amorphous Ga-Zn-O with Ga:Zn = 1:1, Zn atom (with a share of the trapped electrons; neighbours O at 1.93, 2.13 and 2.21 Å; nearest metal Ga at 2.39 Å; 1.84 Å from the defect) at an O vacancy (charge 0; the missing O was bonded to 2 Ga and 1 Zn; nearest metals Ga at 1.4 Å, Zn at 1.8 Å, Ga at 2.0 Å, Zn at 3.1 Å and Zn at 3.2 Å)
functional: r²SCAN
remark: a learned potential made the glass
change in atomic-sphere s occupancy Δn_s (same atom, with the defect minus without): 0.10

Ni2Si (Pnma, #62), Mn_i center
functional: optB86b-vdW on r2SCAN geometries
remark: not checked against measurements; it pushes an atom of Ni off its site
heat of solution of Mn from bulk manganese: 3.41 eV

amorphous indium gallium zinc oxide with an atomic ratio of In:Ga:Zn = 3:1:1, O atom (bonded to 1 In and 2 Ga; 2.83 Å from the defect) at an O vacancy (charge +2; the missing O was bonded to 2 In and 1 Ga; nearest metals Ga at 1.8 Å, In at 2.0 Å, In at 2.5 Å, In at 3.4 Å and Zn at 3.5 Å)
functional: LAK on r2SCAN geometries
remark: such values missed their lab check; a learned potential made the glass; includes a lasting rearrangement of the glass; the sign means little, as η is near 1
¹⁷O quadrupolar coupling constant C_Q: -2.55 MHz

H2(ads) → 2 H(ads) on Al-terminated Al3Ti(110), I precoverage 8.6 nm⁻², surface cell area 1.4 nm²
functional: harmonic transition-state theory on rev-vdW-DF2
remark: this method missed its lab check on clean surfaces' barriers; the surface itself rearranges; the layer rearranges into a lower form than its reference; the layer has a lower arrangement that the search missed; counts from the reactant's rearranged layer; the top may be too high, as its layer is in a higher form than the reactant's; the search may have missed a lower arrangement of the layer; may include a further rebuilding of the surface; a lower path may have been missed; DFT didn't follow the whole path
log10 of the rate constant of the forward reaction in s⁻¹ at 200 °C: -4.3
log10 of the rate constant of the forward reaction in s⁻¹ at 300 °C: -1.8
log10 of the rate constant of the forward reaction in s⁻¹ at 400 °C: -0.1

(101) surface of α-cristobalite SiO2 with 4.9 Q³ silanols/nm², band of the Mo-O stretch of O bonded to Mo and Si (mixed with the Si-O stretch of O bonded to Mo and Si; one mode per cell) at the reacting site before the step O-MoCl4* + SiH4 → O-MoHCl3* + SiH3Cl (earlier: MoCl5 binds at O-H and loses Cl as HCl), cell area 1.6 nm²
functional: rev-vdW-DF2
mean bond distance of the stretching bonds: 1.803 Å

COOH adsorbed on Ru(0001) precovered with 1.3 hfac per nm², 1.59 nm² cell, hfac: hexafluoroacetylacetonate
functional: rev-vdW-DF2
remark: this method missed its lab check on clean surfaces
formation energy (gas-phase references: H2O, CH4, H2): 0.93 eV

H2O2 adsorbed on bare Ta(110), coverage 0.81 per nm², reacted: split into 2 × OH (on Ta), 1 O-O bond opened
functional: r2SCAN+rVV10
nonlocal dispersion contribution to the adsorption energy: -0.26 eV

gaseous AlMe2(NC4H8), name: dimethyl(pyrrolidino)aluminium
functional: binary-encounter-Bethe (BEB) theory on G0W0 levels//ωB97X-D3(BJ)
remark: not checked against measurements
Maxwellian electron-impact ionization rate coefficient at T_e = 2 eV: 6.8e-16 m³/s
Maxwellian electron-impact ionization rate coefficient at T_e = 3 eV: 5.2e-15 m³/s
Maxwellian electron-impact ionization rate coefficient at T_e = 5 eV: 3.3e-14 m³/s
Maxwellian electron-impact ionization rate coefficient at T_e = 10 eV: 1.7e-13 m³/s

MoF5 adsorbed on Si-terminated tetragonal MoSi2(112) precovered with 6.5 CH3 per nm², 1.24 nm² cell
functional: optB88-vdW//rev-vdW-DF2
remark: the layer has a lower arrangement that the search missed; may include a further rebuilding of the surface; a rough estimate, and no saddle
barrier to passage of the molecule through the surface layer, measured from the gas phase: -0.08 eV

bilayer MgI2 stacked AbC AcB with one layer rotated in plane by 180°, registry given bottom first, anions in caps
functional: HSE06 on r2SCAN+rVV10 geometries
remark: not checked against measurements
vacuum-aligned VBM at Γ (upper-side vacuum): -7.030 eV
VBM weight on layer 1 from the bottom: 53 %
VBM weight on layer 2 from the bottom: 47 %
E_CBM(M) − E_vac (top side): -2.542 eV
fraction of the CBM state localized on layer 1 from the bottom: 40 %
fraction of the CBM state localized on layer 2 from the bottom: 60 %

amorphous In-Ga-O with In:Ga = 1:5, Ga atom (with a share of the trapped electrons; neighbours O at 1.87 and 1.92 Å; H at 1.69 Å; nearest metal Ga at 2.47 Å; 1.69 Å from the defect) at an O vacancy with one H 2.8 Å away (charge -1; as H on metal; the missing O was bonded to 3 Ga; the metals nearest to the vacant site are Ga at 1.5 Å, Ga at 1.7 Å, Ga at 2.2 Å, Ga at 3.2 Å and Ga at 3.3 Å)
functional: HSE06 on r2SCAN geometries
remark: such values missed their lab check; a learned potential made the glass; metals trap two of the electrons, and in HSE06 such forms are almost never as stable as charge +1
⁷¹Ga quadrupolar coupling constant C_Q: -21.6 MHz
electric field gradient asymmetry parameter: 0.77

polar Pca2₁ phase of HfO2 with 6.25 cat.% La and 6.25 cat.% Nb, ε_xx = ε_yy = 0% referred to the polar phase's (001) plane, this phase's own lowest-energy orientation, one SQS realization, Hf28La2Nb2O64
functional: r2SCAN+rVV10
average AIM (Bader) charge of La: 2.15 e
average AIM (Bader) charge of Hf: 2.73 e
average AIM (Bader) charge of Nb: 2.87 e
average AIM (Bader) charge of O: -1.35 e

conversion of HF + Mo(O)2(OH)(NHMo(O)2(OH)) to Mo(O)2(OH)(NH2) + Mo(O)2F(OH) in water, 1 M undissociated species in pure water, implicit solvent only
functional: DLPNO-CCSD(T)/CBS//B3LYP-D4 plus ωB97M-V/SMD solvation
remark: checked against only a few measurements; the continuum hydrates HF too weakly
Gibbs free energy change for the reaction at 25 °C: -83.5 kJ mol⁻¹

dissociation of adsorbed CH3CH2I into adsorbed C2H5 and I on Cl-precovered Mo(110) (8.9 Cl atoms per nm²), surface cell area 1.12 nm²
functional: harmonic transition-state theory on RPBE//rev-vdW-DF2
remark: the layer rearranges into a higher form than its reference, and a lower one may exist; the barrier may be too high, as the path starts above the reactants' lowest state; the saddle is mainly another motion than the bond's breaking
log10(k_rev/s⁻¹) at 300 °C, per site at unit coverages: 8.1

monoclinic HfO2, C_O–Nb_Hf center, lowest-energy configuration for each charge state
functional: HSE06
remark: the supercell may bias an open shell's anisotropy; its two charges lie on unlike sites or axes; not checked against measurements
ε(+2/-1) − E_VBM at ΔV/V = -1.5% (hydrostatic): 2.679 eV
ε(+2/-1) − E_VBM at ΔV/V = +1.5% (hydrostatic): 2.665 eV
(+2/-1) charge transition level above the VBM at -2% biaxial strain in the (001) plane: 2.743 eV
(+2/-1) charge transition level above the VBM at +2% biaxial strain in the (001) plane: 2.652 eV
defect level E(+2/-1) − E_v, uniaxially stressed along [100] to -1% strain: 2.694 eV
defect level E(+2/-1) − E_v, uniaxially stressed along [100] to +1% strain: 2.637 eV

gas-phase reaction SiHBr3 + H2 → SiH2Br2 + HBr
functional: transition-state theory with Eckart tunneling on PW6B95-D3(BJ)//ωB97X-D3(BJ)
remark: the same calculation in ωB97M-V missed its lab check on rates
log10 k_HPL at 100 °C (k in cm³/molecule/s): -42.1
log10 k_HPL at 200 °C (k in cm³/molecule/s): -35.6
log10 k_HPL at 300 °C (k in cm³/molecule/s): -31.4
log10 k_HPL at 400 °C (k in cm³/molecule/s): -28.4